Calculated properties

When the (110) surface of CuGaGe [F-43m] (6.1 Å film) is calculated with hybrid DFT (HSE06) (remark: doubtful: it includes the strain energy of another functional's geometry), the surface energy γ is 0.84 J m-2.